When a slab model of the (110) surface of thallium arsenide (TlAs) (thickness ~9 Å, Bi replacing the outermost As atoms) is calculated with PBE+D3(BJ), the density of states within about 0.2 eV of the Fermi level is 0.167 states/eV per atom.
We ran vdW-DF-C09 on orthorhombic ordered Hf₀.₅Ti₀.₅Si₂ (Amm2, no. 38) and found that its density of states within about 0.2 eV of the Fermi level is 0.226 states/eV per atom.
When the (100) facet of orthorhombic ordered PtGe₀.₅Si₀.₅ (Pmn2₁, no. 31) (d_slab = 3.6 Å) is calculated with PBEsol+SOC, the density of states within about 0.2 eV of the Fermi level is 0.562 states/eV per atom.
When the (001) facet of Cu (d_slab = 14.3 Å) is calculated with DFT-PBEsol, the density of states within about 0.2 eV of the Fermi level is 0.284 states/eV per atom.
When an atomically thin sheet of monoclinic tantalum palladium sulfide (Ta₂PdS₆) (C2/m, no. 12) (2-layer stack) is calculated with DFT-PBE, the density of states within about 0.2 eV of the Fermi level is 0.142 states/eV per atom.
When the (112̄0) facet of trigonal nickel zinc indium antimonide (NiZnInSb) (P3m1, no. 156) (d_slab = 8.5 Å) is calculated with DFT (LDA), the density of states within about 0.2 eV of the Fermi level is 0.631 states/eV per atom.
When an atomically thin sheet of monoclinic niobium molybdenum selenide (NbMoSe₄) (Cm, no. 8) (layer number N = 1) is calculated with PBE+D3(BJ), the density of states within about 0.2 eV of the Fermi level is 0.687 states/eV per atom.
We ran PBE+D3(BJ) on the (100) facet of CrB-type SrSi (d_slab = 9.6 Å) and found that its density of states within about 0.2 eV of the Fermi level is 0.527 states/eV per atom.
When the (001) facet of orthorhombic titanium molybdenum silicide (Ti₂MoSi₆) (C222, no. 21) (d_slab = 12.9 Å) is calculated with DFT-PBEsol, the density of states within about 0.2 eV of the Fermi level is 0.613 states/eV per atom.
We ran DFT-PBE on the (0001) facet of rhombohedral platinum bismuth antimonide (Pt₂Bi₃Sb) (R3̄, no. 148) (d_slab = 7.9 Å) and found that its density of states within about 0.2 eV of the Fermi level is 0.477 states/eV per atom.
When the (110) facet of monoclinic W-Mo compound WMo₆ (C2/m, no. 12) (d_slab = 4.3 Å) is calculated with DFT-PBEsol, the density of states within about 0.2 eV of the Fermi level is 1.216 states/eV per atom.
When the (0001) facet of rhombohedral Li-Al compound Li₃Al₂ (R3̄m, no. 166) (d_slab = 14.1 Å) is calculated with PBE+D3(BJ), the density of states within about 0.2 eV of the Fermi level is 0.471 states/eV per atom.
When the (110) surface of TiTaSi4 (F222) (4.1 Å film) is calculated with DFT (r2SCAN) (remark: doubtful), the density of states within about 0.2 eV of the Fermi level is 0.622 states/eV per atom.
When TiMoSi4 (F222) is calculated with DFT-PBE, the density of states within about 0.2 eV of the Fermi level is 0.360 states/eV per atom.
When the (101̄0) facet of hexagonal tantalum zirconium nitride (Ta₂ZrN₃) (P6̄2m, no. 189) (d_slab = 9.2 Å) is calculated with DFT (r2SCAN), the density of states within about 0.2 eV of the Fermi level is 0.339 states/eV per atom.
When the (001) facet of B1 InN (d_slab = 7.0 Å) is calculated with DFT-PBEsol (remark: doubtful), the density of states within about 0.2 eV of the Fermi level is 0.123 states/eV per atom.